{"compound": "a single Pt adatom on bare GaN(10-10)", "method": "transition-state theory on PBEsol with r²SCAN+rVV10's prefactor", "remark": "the same calculation in r2SCAN+rVV10 missed its lab check on barriers", "site-to-site jump frequency per path along the second-easiest direction at 25 °C [s⁻¹]": 1e-12, "site-to-site jump frequency per path along the second-easiest direction at 100 °C [s⁻¹]": 8e-08, "site-to-site jump frequency per path along the second-easiest direction at 250 °C [s⁻¹]": 0.031, "site-to-site jump frequency per path along the second-easiest direction at 400 °C [s⁻¹]": 38}
{"compound": "surface reaction CHC(a) → C2(a) + H(a) on the Si termination of TiSi(210) (unit cell axes b < c < a)", "method": "rev-vdW-DF2", "remark": "this method missed its lab check", "intrinsic activation energy of the surface step, from the adsorbed reactant [eV]": 1.13}
{"compound": "adsorbate-free W(110) surface", "system": "ordered monolayer of the amine C12H27N (R-NH2 → RNH2*, R = dodecyl)", "method": "BEEF-vdW on rev-vdW-DF2 geometries", "remark": "not checked against measurements; a small difference, which magnifies errors", "ΔE_rxn per additional molecule for a coverage change from 3.54 to 4.04 nm⁻² (exothermic if negative) [eV]": -0.6, "ΔE_rxn per additional molecule for a coverage change from 4.04 to 4.72 nm⁻² (exothermic if negative) [eV]": -2.6}
{"compound": "diamond cubic Si", "space_group": "Fd-3m", "system": "Y on Si's site, charge 0, spin 1/2, about C1 symmetry, nucleus: Si with 4 Si at 2.32 to 2.37 Å, 2.32 Å from the atom with the most spin", "method": "HSE06", "remark": "sensitive to the k-mesh; the isotropic part lacks core polarization", "isotropic ²⁹Si hyperfine parameter A_iso [MHz]": -30.9, "anisotropic ²⁹Si hyperfine constant b (A∥ = a + 2b) [MHz]": -2.84}
{"compound": "CH2N(CH2)NH2(ads) → CH2NCH2(ads) + NH2(ads) on Ir(111)", "method": "r²SCAN+rVV10//rev-vdW-DF2", "remark": "not checked against measurements", "reaction energy with each species adsorbed separately [eV]": -0.68}
{"compound": "the reaction Rh(C2H5)(CO)2* → Rh(C2H4)(CO)2* + H* on Rh(111)", "method": "harmonic transition-state theory on r²SCAN+rVV10//rev-vdW-DF2", "remark": "the same calculation in rev-vdW-DF2 missed its lab check on barriers; the slab's lower magnetic state isn't used; further bonds break past the saddle", "log10(kf/s⁻¹) at 200 °C": 9.5, "log10(kf/s⁻¹) at 300 °C": 10.3, "log10(kf/s⁻¹) at 400 °C": 10.8, "log10 kb (s⁻¹ per site, unit coverages) at 300 °C": 5.6}
{"compound": "Al3Sc (L12, Cu3Au structure type), Σ5 (310)[001] symmetric tilt GB, S on Sc site", "system": "substitutional at a Sc site 0.9 Å from the GB plane, one solute per 1.06 nm²", "method": "r2SCAN", "remark": "not checked against measurements; the solute relaxes over 1 Å off that site", "E_seg vs. substitutional solute in bulk Al3Sc (E_seg < 0: segregation favored) [eV]": -1.35}
{"compound": "interstitial H near the interface of Al2O3 on As-terminated In0.5Ga0.5As(001)", "system": "5.0 Å into the amorphous Al2O3 from interface 1, the upper As-terminated (001) face of In0.5Ga0.5As against Al2O3, bonded to 1 O at charge +1, bonded to 2 Al at charge -1, Fermi level at the VBM of In0.5Ga0.5As, against H2 molecules", "method": "HISS", "remark": "one site in one model; its depth differs with its charge; not checked against measurements", "defect formation energy in charge state -1 [eV]": 0.67}
{"compound": "clean m-HfO2(-111)", "system": "O atom (bonded to C, and to Hf of the surface; O-C 1.27 Å, O-surface Hf 2.19 Å) of intact adsorbed Mo(CO)6, adsorbed at a surface density of 0.76 × 10¹⁴ per cm²", "method": "PBEsol ΔSCF on r²SCAN+rVV10 geometries", "remark": "its lab check passed, but had no case like this", "binding energy Eb of the oxygen 1s level with respect to the vacuum level of the surface without adsorbates (calibrated to one measured line) [eV]": 536.50, "EB(O 1s) − EB(substrate O 1s) [eV]": 0.85}
{"compound": "freestanding (100)-oriented Hf0.5Zr0.5O2 thin film 6 cation layers thick, cut from the ferroelectric orthorhombic Pca2_1 phase", "system": "polar axis c, Hf and Zr in alternate planes, 1×2 cell, bare, doped with 2 N for O and 1 O vacancy per 51 Å² cell, dopants in the middle layers", "method": "r²SCAN+rVV10", "remark": "not checked against measurements; the doped film is only metastable", "energy of solution of nitrogen from NH3, releasing H2O [eV per N]": 3.351}
{"compound": "Mo(110) with an adlayer of H atoms", "system": "supercell area of 1.12 nm²", "method": "r²SCAN+rVV10//rev-vdW-DF2", "remark": "at best metastable in rev-vdW-DF2", "adlayer formation energy per adsorbate at 22.3/nm², with gas-phase H2 as the reference state [eV]": -0.52, "adlayer formation energy per adsorbate at 23.2/nm², with gas-phase H2 as the reference state [eV]": -0.48}
{"compound": "NiSi2", "space_group": "Fm-3m", "system": "free-standing 4.97 nm thick (111) film, 48 atomic layers, both faces Si-terminated and cut 0.78 Å above the next Ni layer, 300 K, current along [10-1]", "method": "PBEsol on rescaled r²SCAN geometries", "remark": "not checked against measurements", "ballistic-limit G/W (chemical potential shift Δμ = -0.2 eV) [G₀/nm]": 28.1, "ballistic-limit G/W (chemical potential shift Δμ = -0.1 eV) [G₀/nm]": 30.3, "ballistic-limit G/W (chemical potential shift Δμ = +0.1 eV) [G₀/nm]": 33.0, "ballistic-limit G/W (chemical potential shift Δμ = +0.2 eV) [G₀/nm]": 35.4}
{"compound": "amorphous SiO2 with 4.1 OH per nm²", "system": "band of the bend of OH bonded to Si (mixed with the Si-O stretch of OH bonded to Si; motion of the slab's own bonds; one mode per cell) at the reacting site after the step O-H* + (O)2HfCl2* → (O)3HfCl* + HCl (earlier: HfCl4 binds at O-H and loses Cl as HCl, then the grafted group loses Cl as HCl to another O-H), 1.5 nm² cell", "method": "r²SCAN+rVV10", "remark": "not checked against measurements; one small patch, and a learned potential made the glass; the product may have lower forms; less sure, as it couples to atoms that were held", "per-cell infrared absorption intensity for light polarized normal to the surface [km/mol]": 40}
{"compound": "N_Ti in TiSi2(131) (C54 phase, Si/Ti termination, site depth 0.6 Å)", "system": "unit cell with a < b < c, N leaves the site during geometry optimization", "method": "rev-vdW-DF2", "remark": "this method missed its lab check on pure metals; metastable, as the impurity lies lower away from the site", "energy change on replacing one titanium atom with nitrogen drawn from gaseous NH3 less 3/2 H2, the removed atom going to solid titanium [eV]": 2.61, "seg. energy (ref. like site at depth 4.6 Å, negative favors this site) [eV]": -1.61}
{"compound": "AlAs", "space_group": "F-43m", "system": "coherent twin boundary on (111), a rotation twin, under 2% tensile biaxial strain in the plane", "method": "HSE06 on r²SCAN geometries", "remark": "not checked against measurements", "planar fault energy [mJ/m²]": 14.8}
{"compound": "freestanding (100)-oriented ZrO2 thin film 6 cation layers thick, cut from the ferroelectric orthorhombic Pca2_1 phase", "system": "polar along c, each face carrying 2 HF per 26 Å² surface cell", "method": "PBEsol on r²SCAN+rVV10 geometries", "remark": "not checked against measurements", "surface energy per unit area (mean of both faces, relative to the crystal and free HF at 0 K) [J/m^2]": -0.80, "formation energy relative to monoclinic P21/c bulk and gas-phase HF at 0 K [meV per cation]": -162.7, "parent bulk phase energy with the monoclinic (P21/c) bulk set to zero [meV per cation]": 52.3, "energy of adsorption on the initially bare film, per HF (negative when energetically favoured) [eV]": -1.815}